We ran r2SCAN, without spin-orbit coupling, over all directions on TcP3 [Pnma, No. 62] and found that its electron effective mass m* is 1.05 mₑ. We ran r2SCAN+rVV10 on NaPd2In3 [P6/mmm, No. 191] and found that its volume per atom is 22 Å³ per atom.